Within r2SCAN, C at the Σ5 (310)[001] symmetric tilt grain boundary in fcc Cu (substituting for Cu 1.1 Å from the boundary plane, one solute atom per 0.81 nm²) (remark: this method missed its lab check) is found to have a segregation energy from interstitial solution in bulk copper (negative when the solute is bound) of -0.08 eV.